Computed values

When Rb₃HgF₆ (rubidium mercury fluoride) (P2₁/c, No. 14) is calculated with r2SCAN, the effective mass of holes in the b direction is 18 m₀ and the effective hole mass parallel to a is 25 m₀.
When CeRbS₄Si (P2₁, No. 4) is calculated with r²SCAN+rVV10, the effective mass of holes in the b direction is 25 m₀.
When FrAgPuSe₃ (francium silver plutonium selenide) (Cmcm, No. 63) is calculated with r²SCAN+rVV10, the m_h* (∥ c) is 0.74 m₀ and the effective hole mass parallel to a is 4.1 m₀.
We ran r²SCAN+rVV10 on Tl₂InPaCl₈ (thallium indium protactinium chloride) (P2/m, No. 10) and found that its m_h* (4° from c) is 0.85 m₀, its effective mass of holes in the b direction is 6.1 m₀ and its hole effective mass at 4° from the normal to the bc plane is 6.1 m₀.